Computed values

According to DFT (PBEsol), SrHfCoAs2 in I-4m2 has an elastic stiffness c13 of 47.58 GPa, an elastic stiffness c33 of 93.82 GPa, an elastic stiffness c44 of 25.82 GPa, a largest on-site spin moment of 1.040 μB, an isotropic Poisson ratio (VRH) of 0.321 and a longitudinal sound speed in the polycrystalline material of 3.789 km s⁻¹.
At the r2SCAN meta-GGA level, Al5AsSb4 in I-4m2 shows an elastic stiffness c13 of 43.15 GPa, an elastic stiffness c33 of 90.04 GPa, an elastic stiffness c44 of 43.35 GPa, an isotropic Poisson ratio (VRH) of 0.257, a HV (empirical estimate) of 5.179 GPa and a longitudinal sound speed in the polycrystalline material of 5.048 km s⁻¹.
According to DFT (PBEsol), CdZn5Se2Te4 in #156 has an elastic stiffness c13 of 30.61 GPa, an elastic stiffness c33 of 101.5 GPa, an elastic stiffness c44 of 18.16 GPa, an isotropic Poisson ratio (VRH) of 0.313, a longitudinal sound speed in the polycrystalline material of 3.791 km s⁻¹ and a shear sound speed (polycrystalline) of 1.978 km s⁻¹.
According to DFT (PBEsol), Fe2CuAl3 in #123 has an elastic stiffness c13 of 125.5 GPa, an elastic stiffness c33 of 244.7 GPa, an elastic stiffness c44 of 127.1 GPa, a largest on-site spin moment of 0.183 μB, an isotropic Poisson ratio (VRH) of 0.267 and a longitudinal sound speed in the polycrystalline material of 7.027 km s⁻¹.
According to DFT (PBEsol), CoPt3Ni4 in P4/mmm has an elastic stiffness c13 of 202.0 GPa, an elastic stiffness c33 of 300.5 GPa, an elastic stiffness c44 of 140.4 GPa, a largest on-site spin moment of 1.853 μB, an isotropic Poisson ratio (VRH) of 0.315 and a longitudinal sound speed in the polycrystalline material of 5.103 km s⁻¹.
According to HSE12s+SOC, PdPbF6 in #148 (remark: doubtful: it relaxed to a cell whose proportions differ from the given one's by over 8%) has an elastic stiffness c13 of 4.13 GPa, an elastic stiffness c33 of 22.29 GPa, an elastic stiffness c44 of 13.13 GPa, an isotropic Poisson ratio (VRH) of -0.080, a longitudinal sound speed in the polycrystalline material of 1.914 km s⁻¹ and a shear sound speed (polycrystalline) of 1.403 km s⁻¹.
According to DFT (PBEsol), SrPtGa2 in #166 has an elastic stiffness c13 of 30.73 GPa, an elastic stiffness c33 of 85.58 GPa, an elastic stiffness c44 of 26.61 GPa, an unscreened plasma energy averaged over polarisation directions of 5.017 eV, a free-carrier plasma energy in the ab plane of 5.850 eV and an ωp ∥ c of 2.657 eV.
At the DFT (PBEsol) level, MgHgZnS3 in P3m1 shows an elastic stiffness c13 of 44.05 GPa, an elastic stiffness c33 of 107.9 GPa, an elastic stiffness c44 of 17.08 GPa, an isotropic Poisson ratio (VRH) of 0.358, a longitudinal sound speed in the polycrystalline material of 4.349 km s⁻¹ and a shear sound speed (polycrystalline) of 2.045 km s⁻¹.